DFT results

According to hybrid DFT (HSE06), the (010) surface of Ti5In (Amm2) (5.9 Å film) (remark: doubtful: the cells may differ in a second way, such as a distortion that only some of them made, so their differences needn't come from the stated change) has an electron work function of 3.9 eV.
At the DFT (PBEsol) level, orthorhombic ordered MgS0.5Se0.5(010) surface (Pmmn, no. 59) (film thickness 21.3 Å) shows an electron affinity of 3.1 eV.
According to optB88-vdW, Tl substituting for Al in Sr2Pd4Zn3Al (P-4m2) (1 in 4) (remark: doubtful: it includes the strain energy of another functional's geometry) has a substitutional energy of 1.0 eV.
According to DFT (PBEsol), a N-on-O substitution (site 5 of 6) in triclinic Sr4Hf3TiO12 (P-1, no. 2) (1 in every 24 substituted) has a total spin magnetic moment of the cell of 1 μB and a max. atomic spin moment m_s of 0.622 μB.
At the hybrid DFT (HSE06) level, the (11-20) surface of RbK5As2 (P3m1) (14.4 Å film) shows a theoretical direct band gap of 0.339 eV.
At the r2SCAN+rVV10 level, a Cr-on-Ti substitution in L12 TiIr3 (Pm-3m, no. 221) (1 in every 8 substituted) shows a N(E) within ~0.4 eV of E_F of 0.634 states/eV per atom.
At the DFT (PBEsol) level, cubic CmPd3(111) surface (Pm-3m, no. 221) (film thickness 4.7 Å) (remark: not the ground state) shows a N(E) within ~0.2 eV of E_F of 0.515 states/eV per atom, a spin polarization near the Fermi level of 10.67 % and a max. atomic spin moment m_s of 6.633 μB.
At the DFT (r2SCAN) level, a neutral O vacancy (next to 3 Al and 1 Mg) in Mg2GaAl3O8 (R3m) (56-atom cell, from the pure elements) shows a formation energy E_f of 7.2 eV.
At the DFT (r2SCAN) level, monoclinic YSc3In2N6 (C2, no. 5) shows a unit-cell parameter a of 5.671 Å, a b-axis lattice constant of 9.867 Å and a c lattice constant of 5.625 Å.
At the HISS level, tetragonal Fr5HF4(001) surface (I4/m, no. 87) (film thickness 6.1 Å) shows an electron affinity of 0.6 eV.
At the hybrid DFT (HSE06) level, the (100) surface of Ga2BN3 (Imm2) (7.4 Å film) shows a theoretical energy band gap of 3.0 eV.
According to hybrid DFT (HSE06), the (101) surface of ScTa4Fe5 (P4/mmm) (8.9 Å film) has a theoretical energy band gap of 0.0 eV.
According to r2SCAN+rVV10, tetragonal Ni5Ga2Sb(100) surface (I4/mmm, no. 139) (film thickness 3.7 Å) has an electron work function of 4.6 eV.
According to r2SCAN+SOC, trigonal InAl5N3P3 (P3m1, no. 156) has a N(E) within ~0.4 eV of E_F of 0.069 states/eV per atom.
According to hybrid DFT (HSE06), tetragonal Mo4Cr3(100) surface (I4/mmm, no. 139) (film thickness 4.5 Å) has an electron work function of 3.9 eV.
At the HSE06+D3(BJ) level, a neutral Hf vacancy (site 1 of 3) in Hf3Pt2S3Se7 (P3m1) (45-atom cell) shows a theoretical highest occupied to lowest unoccupied eigenvalue gap of 0.000 eV.
According to DFT (LDA), a sheet of MoSeTe (Pnnm) (1 layer) has an electron affinity of 4.0 eV.
According to WC, tetragonal Mg2HgZnS4 (I-42m, no. 121) has a conduction-band effective mass of 0.18 mₑ.
According to HSE06+D3(BJ), Ta6GeSe11 (P31m) (middle pair) (remark: doubtful: it includes the strain energy of another functional's geometry) has an energy of the pair relative to the two isolated defects of -0.393 eV.
At the DFT (r2SCAN) level, a Si-on-N substitution (site 1 of 3) in monoclinic Ba5CrN5 (C2/m, no. 12) (1 in every 20 substituted) shows a unit-cell parameter a of 10.60 Å, a b-axis lattice constant of 11.81 Å, a c lattice constant of 9.714 Å, a mean dopant-site bond length (CN = 6) of 3.092 Å and an atomic volume change ΔΩ/Ω_0 of 4.445 %.
At the DFT (r2SCAN) level, a neutral vacancy on the Ga sublattice (site 3 of 4) in tetragonal La2NiGa10 (I4/mmm, no. 139) (26-atom simulation cell) shows a mean radial displacement of the defect's first coordination shell (positive outward) of -0.210 Å and a maximum host-atom displacement of 0.330 Å.
According to SevenNet-l3i5+D3(BJ) (machine-learned potential), Pt substituting for Ir in IrAl3 (P42/mnm) (1 in 8) has a substitutional energy of 0.0 eV.
At the DFT (PBEsol) level, orthorhombic CaMgGe(100) surface (Pnma, no. 62) (film thickness 14.8 Å) (remark: doubtful) shows an electron work function of 2.1 eV.
At the mTASK level, a Fe-on-Mo substitution (site 3 of 3) in trigonal WMo3S6Te2 (P3m1, no. 156) (8.33% Fe doping) (remark: doubtful: the moment doesn't fit the electron count, so bands are partly filled on this k-mesh) shows a total spin magnetic moment of the cell of 2.647 μB and a max. atomic spin moment m_s of 3.202 μB.